Computed values

Ga2S2Te [I41md], Be substituting for Ga, 1 in 16 by HSE06 -> theoretical widest band gap in the vicinity of the Fermi level 2.363 eV, theoretical energy separation between the highest filled and lowest empty states 0.558 eV, total spin magnetic moment of the cell 1 μB, maximum local spin moment 0.444 μB